Simulation summary

One triplet O2 molecule in amorphous-phase Ta2O5 (lowest-energy site in one cell, centered 2.45 Å from the nearest atom of the pristine glass, shortest O–O contact 2.60 Å) was studied in r²SCAN on r²SCAN+rVV10 geometries (remark: not checked against measurements; a learned potential made the glass; the search can miss sites where the gas takes an electron or reacts), where its incorporation energy relative to the isolated gas species (negative if bound) equals 0.32 eV.
interstitial Sn in Si-rich a-SiN:H (13 at.% H) (charge q = +1, E_F − E_VBM = E_g/2, mean of the per-cell minimum-energy sites) was studied in r²SCAN (remark: not checked against measurements; the glass is a bond-switching model), where its E_sol (ref. bulk Sn) equals 2.52 eV and its solution energy relative to a free Sn atom equals -0.61 eV.
Ir on Mo's site in Mo2C (space group Pbcn) (rich limits set by the pure elements or spontaneous vacancies, ignoring other compounds) was studied in optB86b-vdW on r²SCAN geometries (remark: not checked against measurements), where its heat of solution of bulk iridium at the Mo-rich limit equals 1.22 eV and its heat of solution of bulk iridium at the C-rich limit equals 0.94 eV.
Ga_{Ta} in tantalum disilicide (space group P6222) (chemical-potential range limited by precipitation of the pure elements or by vacancies forming spontaneously, without other compounds as competing phases) was studied in optB86b-vdW on r²SCAN geometries (remark: not checked against measurements), where its heat of solution of bulk gallium at the Ta-rich limit equals 4.07 eV and its heat of solution of bulk gallium at the Si-rich limit equals 2.71 eV.
Ni_{N} in tantalum mononitride (space group P-62m) (chemical-potential range limited by precipitation of the pure elements or by vacancies forming spontaneously, without other compounds as competing phases) was studied in PBEsol on r²SCAN geometries (remark: not checked against measurements; may not be converged with the cell's size), where its heat of solution of bulk nickel at the Ta-rich limit equals 3.64 eV and its heat of solution of bulk nickel at the N-rich limit equals 6.33 eV.
K_{Ta} in tantalum aluminum carbide Ta2AlC (space group P63/mmc) was studied in PBEsol on r²SCAN geometries (remark: not checked against measurements), where its dissolution energy of K with elemental bulk K and Ta as reference states equals 5.84 eV.
F_{i} in tantalum nitride Ta4N3 (space group I4/mmm) (energetically most favorable site, gaseous F2 as the F reservoir) was studied in PBEsol on rescaled r²SCAN geometries (remark: not checked against measurements), where its dissolution energy neglecting zero-point vibrations equals 0.04 eV and its ZPE-corrected solution energy (ZPE from r2SCAN) equals 0.07 eV.
One Br atom captured by the Au monovacancy in purple gold (space group Fm-3m) (Br coordinated by 8 Al, vacancy formation energy included, Br referenced to Br2 gas and removed Au to elemental Au) was studied in RPBE on rescaled r²SCAN geometries (remark: not checked against measurements), where its dissolution energy neglecting zero-point vibrations equals 3.17 eV and its ZPE-corrected solution energy (ZPE from r2SCAN) equals 3.17 eV.
Within RPBE on rescaled r²SCAN geometries, Cl trapped at a vacancy of C in W2C (space group P-31m) (the lowest of the inequivalent C sites, Cl next to 6 W and 7 C, including the vacancy's formation, Cl taken from Cl2 gas, removed C referred to the pure element) (remark: not checked against measurements) is found to have a dissolution energy neglecting zero-point vibrations of 5.00 eV and a ZPE-corrected solution energy (ZPE from r2SCAN) of 5.04 eV.
Ca on Ni's site in NiSi (space group Pnma) (rich limits set by the pure elements or spontaneous vacancies, ignoring other compounds) was studied in r²SCAN (remark: not checked against measurements), where its heat of solution of bulk calcium at the Ni-rich limit equals 4.30 eV and its heat of solution of bulk calcium at the Si-rich limit equals 3.35 eV.
Within r²SCAN+rVV10 on rescaled r²SCAN geometries, one F atom captured by the Ru monovacancy in ruthenium oxide (space group P42/mnm) (V_Ru-trapped F, 2 Ru/2 O coordination, host O relaxed away from lattice sites, V_Ru formation counted, F delivered by HF with H2 evolved, pure Ru reference) (remark: not checked against measurements; run without spin, though r2SCAN would give the crystal moments) is found to have a dissolution energy neglecting zero-point vibrations of 6.24 eV and a ZPE-corrected solution energy (ZPE from r2SCAN) of 6.19 eV.
Within DD-PBE0 on r²SCAN geometries, interstitially incorporated Ge in amorphous ZrO2 (charge q = +3, E_F − E_VBM = E_g/2, mean of the per-cell minimum-energy sites) (remark: not checked against measurements; a learned potential made the glass; charge or spin leaves the guest in some cells) is found to have a solution energy relative to a free Ge atom of -3.46 eV.
Within r²SCAN+rVV10 on r²SCAN geometries, interstitially incorporated Mo in amorphous Al3O3N (total cell charge 0, mean over cells of the lowest-energy site) (remark: not checked against measurements; a learned potential made the glass) is found to have an E_sol (ref. bulk Mo) of 4.12 eV and a solution energy relative to a free Mo atom of -1.87 eV.
Within PBEsol on rescaled r²SCAN geometries, P_{i} in titanium aluminum nitride TiAlN2 (space group I41/amd) (energetically most favorable site, gaseous P2 as the P reservoir) (remark: not checked against measurements; the small cell strains the interstitial, raising its energy) is found to have a dissolution energy neglecting zero-point vibrations of 6.28 eV and a ZPE-corrected solution energy (ZPE from r2SCAN) of 6.35 eV.
Within RPBE on r²SCAN geometries, an extra P atom in amorphous Ti38B25N37 (relaxed from the largest voids, mean over sites) (remark: not checked against measurements; a learned potential made the glass) is found to have an E_sol (ref. bulk P) of 0.71 eV.
Within HSE06 on r²SCAN geometries, an extra Ni atom in amorphous GeO2 (charge +2, Fermi level at mid-gap, mean over cells' lowest sites) (remark: not checked against measurements; a learned potential made the glass) is found to have a solution energy relative to a free Ni atom of -4.32 eV.
Rh_{Si} in titanium disilicide (space group Cmcm) (lowest-energy inequivalent site, rich limits bounded by the elemental phases or spontaneous vacancy formation, competing compounds not considered) was studied in RPBE on r²SCAN geometries (remark: not checked against measurements), where its heat of solution of bulk rhodium at the Ti-rich limit equals -1.52 eV and its heat of solution of bulk rhodium at the Si-rich limit equals -0.83 eV.
an extra Rh atom in amorphous TiO2 (charge +3, Fermi level at mid-gap, mean over cells' lowest sites) was studied in PBEsol on r²SCAN geometries (remark: not checked against measurements; a learned potential made the glass), where its E_sol (ref. bulk Rh) equals -0.16 eV and its solution energy relative to a free Rh atom equals -6.83 eV.
Within RPBE on rescaled r²SCAN geometries, B_{i} in cobalt monosilicide (space group P213) (lowest-energy site, B coordinated by 3 Si and 4 Co, referenced to α-rhombohedral B) (remark: not checked against measurements) is found to have a dissolution energy neglecting zero-point vibrations of 2.64 eV.
Within optB86b-vdW on r²SCAN geometries, Ni on Si's site in Pd2Si (space group P-62m) (the lowest of the inequivalent sites) (remark: not checked against measurements) is found to have a dissolution energy of Ni with elemental bulk Ni and Si as reference states of 2.16 eV.
V on Al's site in Ni2Al3 (space group P-3m1) (the lowest of the inequivalent sites, rich limits set by the pure elements or spontaneous vacancies, ignoring other compounds) was studied in RPBE on r²SCAN geometries (remark: not checked against measurements), where its heat of solution of bulk vanadium at the Ni-rich limit equals 0.59 eV and its heat of solution of bulk vanadium at the Al-rich limit equals 1.58 eV.
interstitially incorporated Ta in amorphous W36Si14N50 (inserted into the largest voids, then relaxed, average over sites) was studied in r²SCAN (remark: not checked against measurements; a learned potential made the glass; the glass settled further at some sites), where its E_sol (ref. bulk Ta) equals -1.48 eV.
interstitially incorporated Mo in amorphous Na2Si2O5 (charge q = +3, E_F − E_VBM = E_g/2, mean of the per-cell minimum-energy sites) was studied in r²SCAN (remark: not checked against measurements; a learned potential made the glass), where its E_sol (ref. bulk Mo) equals 2.63 eV and its solution energy relative to a free Mo atom equals -2.99 eV.
One N2 molecule in amorphous Hf2Si2O5N2 (at one cell's lowest site, centred 2.39 Å from the nearest atom of the undisturbed glass, closest contact N to Hf 2.45 Å) was studied in rev-vdW-DF2 on r²SCAN+rVV10 geometries (remark: not checked against measurements; a learned potential made the glass), where its incorporation energy relative to the isolated gas species (negative if bound) equals 0.18 eV.